Calculated properties

| compound | symmetry | case | functional | median v<sub>g</sub> of heat-carrying phonons along the direction of lowest κ [km/s] | median heat-carrier lifetime in the least thermally conductive direction [ps] |
|---|---|---|---|---|---|
| trigonal Rb<sub>2</sub>LiCoH<sub>6</sub> | #164 | at 300 K | r²SCAN | 1.5 | 13 |